Simulation summary

Compound, System, Method, Remark, Thermochemical threshold energy at 0 K [eV]
gas-phase reaction e + SiFBr3 → SiFBr2 + Br⁺ + 2e, -, B2GP-PLYP-D3(BJ)//ωB97X-D3(BJ), not checked against measurements, 15.54
gas-phase dissociative ionization e⁻ + Ru(PhEt)(dmbd) → Ru(dmbd)⁺ + PhEt + 2 e⁻, "PhEt: ethylbenzene, dmbd: 2,3-dimethylbutadiene", PBE0-D3(BJ)//ωB97X-D3(BJ), not checked against measurements, 9.09
the gas-phase dissociative electron attachment e⁻ + nHexNH2 → CH3CH2CH2CH2CH2CHNH2 + H⁻, parent molecule: hexylamine, PBE0-D3(BJ)//ωB97X-D3(BJ), not checked against measurements, 3.11
electron-induced heterolytic cleavage MoH2F → MoH2⁺ + F⁻ with isomerization of the cation in the gas phase, -, B2GP-PLYP-D3(BJ)//ωB97X-D3(BJ), not checked against measurements, 8.81